First-principles data

compound & symmetry & system & method & remark & result & experiment \\
\hline
MgSc3Fe2 intermetallic & P4/mmm, tetragonal & (110) facet, 8.8 Å thick film & HSE06 hybrid DFT & - & electronic density of states near the Fermi level (within about 0.2 eV) 0.495 states/eV per atom; spin polarisation near the Fermi level 14.47 %; maximum local spin moment 3.070 Bohr magnetons & - \\
ScRh2Si2 & I4/mmm & (100) surface, 5.9 Å film & MGGAC & - & electronic density of states near the Fermi level (within about 0.2 eV) 0.463 states/eV per atom & - \\
TiNiAl2 & - & (001) film, about 12 Å thick (on the ordered crystal's own axes), with Ge for the outermost Al & DFT-LDA & - & electronic density of states near the Fermi level (within about 0.2 eV) 0.788 states/eV per atom & - \\
Zr4AuIn3 intermetallic & P4/mmm, tetragonal & - & HSE06 hybrid DFT & - & electronic density of states near the Fermi level (within about 0.2 eV) 0.505 states/eV per atom & - \\
CuFeSb (copper iron antimonide) & - & thin (11-20)-oriented layer, around 8 Å in thickness & DFT (PBEsol) & - & electronic density of states near the Fermi level (within about 0.2 eV) 0.643 states/eV per atom; spin polarisation near the Fermi level -21.04 %; maximum local spin moment 2.850 Bohr magnetons & - \\
D022 VPd3(100) slab & I4/mmm, tetragonal & 7.6 Å thick film & BLYP & not the ground state & electronic density of states near the Fermi level (within about 0.2 eV) 1.239 states/eV per atom; spin polarisation near the Fermi level 57.25 %; maximum local spin moment 1.933 Bohr magnetons & - \\
TiMo4 intermetallic & R-3m, rhombohedral & (0001) facet, 4.5 Å thick film & r2SCAN meta-GGA & - & electronic density of states near the Fermi level (within about 0.2 eV) 1.308 states/eV per atom & - \\
Pd3Zn2Al2 intermetallic & R-3m, rhombohedral & (0001) facet, 6.8 Å thick film & WC & - & electronic density of states near the Fermi level (within about 0.2 eV) 0.448 states/eV per atom & - \\
Co2TlSe2 (cobalt thallium selenide) & I4/mmm, tetragonal & (101) facet, 7.3 Å thick film & DFT (PBEsol) & - & electronic density of states near the Fermi level (within about 0.2 eV) 0.607 states/eV per atom; maximum local spin moment 0.000 Bohr magnetons & - \\
ZrV2Ga4 intermetallic & I4/mmm, tetragonal & - & r2SCAN meta-GGA & - & electronic density of states near the Fermi level (within about 0.2 eV) 0.334 states/eV per atom & - \\
NiAuIn4 intermetallic & P4/mmm, tetragonal & - & r2SCAN+rVV10 & - & electronic density of states near the Fermi level (within about 0.2 eV) 0.344 states/eV per atom & - \\
CoCu3In6 intermetallic & P3m1, trigonal & (11-20) facet, 6.7 Å thick film & HSE06 hybrid DFT & - & electronic density of states near the Fermi level (within about 0.2 eV) 0.406 states/eV per atom & - \\
Ag8Sn & I4/mmm & - & r2SCAN meta-GGA & doubtful & electronic density of states near the Fermi level (within about 0.2 eV) 0.220 states/eV per atom & - \\
MgLaPd2Al intermetallic & P4/nmm, tetragonal & (100) facet, 10.7 Å thick film & r2SCAN meta-GGA & - & electronic density of states near the Fermi level (within about 0.2 eV) 0.579 states/eV per atom & - \\
Mg2Ga intermetallic & R32, rhombohedral & (10-10) facet, 7.7 Å thick film & HSE06 hybrid DFT & - & electronic density of states near the Fermi level (within about 0.2 eV) 0.310 states/eV per atom & - \\
BaIr2As2 & I4/mmm & (101) surface, 15.4 Å film & BEEF-vdW & - & electronic density of states near the Fermi level (within about 0.2 eV) 0.404 states/eV per atom & - \\
Ge1 Pd5 Ru1 Si2(110) slab & Amm2, orthorhombic & 5.2 Å thick film & HSE06 hybrid DFT & - & electronic density of states near the Fermi level (within about 0.2 eV) 0.301 states/eV per atom & - \\
PtAg3Zn4 intermetallic & P4/mmm, tetragonal & - & DFT (PBEsol) & - & electronic density of states near the Fermi level (within about 0.2 eV) 0.270 states/eV per atom & - \\
YB6 (yttrium boride) & Pm-3m, cubic & - & r2SCAN meta-GGA & - & electronic density of states near the Fermi level (within about 0.2 eV) 0.120 states/eV per atom & - \\
HoRu2Ge2 (holmium ruthenium germanide) & I4/mmm, tetragonal & - & DFT (PBEsol) & - & electronic density of states near the Fermi level (within about 0.2 eV) 1.230 states/eV per atom; spin polarisation near the Fermi level -54.24 %; maximum local spin moment 3.632 Bohr magnetons & ordered moment = 6.6 μB (for Ho) \\
Ca3Mg3In2Ga & P-62m & (10-10) surface, 20.6 Å film & DFT-LDA & doubtful & electronic density of states near the Fermi level (within about 0.2 eV) 0.585 states/eV per atom & - \\
La4YCu5 & P4/mmm & (110) surface, 7.5 Å film & BLYP & - & electronic density of states near the Fermi level (within about 0.2 eV) 1.077 states/eV per atom & - \\
FePt4 & R-3m & (10-11) surface, 7.1 Å film & r2SCAN meta-GGA & - & electronic density of states near the Fermi level (within about 0.2 eV) 1.095 states/eV per atom; spin polarisation near the Fermi level 2.69 %; maximum local spin moment 3.449 Bohr magnetons & - \\
Ru2PtGa3 intermetallic & - & thin (010)-oriented layer, roughly 13 Å in thickness, a {110} face of the cubic parent, outermost ruthenium substituted with copper & r2SCAN meta-GGA & doubtful & electronic density of states near the Fermi level (within about 0.2 eV) 0.425 states/eV per atom & - \\